Simulation summary

According to rev-vdW-DF2//r²SCAN+rVV10, HCOOH adsorbed on model SiOCH: methylated a-SiO2, 2.8 Si-CH3 nm⁻², 1.4 OH nm⁻² (1.45 nm² periodic slab model) (remark: not checked against measurements; one patch of a glass that a learned potential made; the slab may have a lower form) has an adsorption energy for molecular (undissociated) adsorption, negative if favorable of -0.73 eV. According to r²SCAN+rVV10, (cyclopentadienyl)tris(dimethylamido)hafnium adsorbed on a full inhibitor layer of trimethoxy(propyl)silane (bound by Si(nPr)(OMe)3 → SiC6H15O3* + ½ H2; 1.9 per nm²) on clean ruthenium (0001) surface (1.57 nm² periodic slab model) (remark: not checked against measurements) has an adsorption energy for molecular (undissociated) adsorption, negative if favorable of -0.79 eV. According to rev-vdW-DF2//r²SCAN+rVV10, H2 adsorbed on a full inhibitor layer of butylphosphonic acid (bound by BuPO3H2 → PC4H10O3* + ½ H2; 5.4 per nm²) on clean tungsten (110) surface (1.48 nm² periodic slab model) (remark: r2SCAN+rVV10 missed its lab check on layers' densities and losses) has an adsorption energy for molecular (undissociated) adsorption, negative if favorable of 0.03 eV. At the rev-vdW-DF2//r²SCAN+rVV10 level, bis(acetylacetonato)dioxomolybdenum adsorbed on β-Si3N4(0001) with 6.0 OH and 6.0 NH per nm² (1.50 nm² cell) (remark: not checked against measurements; the slab has a lower form) shows an adsorption energy for molecular (undissociated) adsorption, negative if favorable of -1.21 eV.